Computed values

InAl3As4 in R3m, rhombohedral, +0.8% biaxial strain parallel to (0001); SevenNet-l3i5 (machine-learned potential); mean atomic volume 25.4 Å3/atom